First-principles data

Q: What does DFT (r2SCAN) give for a defect pair of substitutional chlorine on the oxygen site and a zirconium vacancy defect in monoclinic zirconium dioxide (space group P21/c, monoclinic) (O site (3 × Zr, 2.05–2.16 Å), q = -3) (remark: such values missed their lab check, which had only other elements)?
A: The initial-state Zr 3d core-level binding energy shift relative to the pristine crystal for an atom 3.0 Å from the defect center is -0.39 eV, the initial-state Zr 3d core-level binding-energy shift relative to the perfect crystal (single atom 3.2 Å from the defect center, lower value of the 2 inequivalent sites at that distance) is -0.82 eV, the Zr 3d BE shift vs. defect-free bulk in the initial-state approximation (single atom 3.2 Å from the defect centre, higher-valued of 2 environments at this distance) is -0.57 eV, the initial-state Zr 3d core-level binding energy shift relative to the pristine crystal for an atom 3.3 Å from the defect center is -0.29 eV and the initial-state Zr 3d core-level binding energy shift relative to the pristine crystal for an atom 4.1 Å from the defect center is -0.88 eV.

Task: estimate the DFT (r2SCAN) result for La on Zr's site in HfZrO4 (space group Pc) (polar orthorhombic phase, Hf and Zr in alternate (001) planes, charge -1) (remark: such values missed their lab check, which had only other elements).
Answer: initial-state Zr 3d core-level binding energy shift relative to the pristine crystal for an atom 3.6 Å from the defect center -0.19 eV and initial-state Zr 3d core-level binding energy shift relative to the pristine crystal for an atom 3.8 Å from the defect center -0.28 eV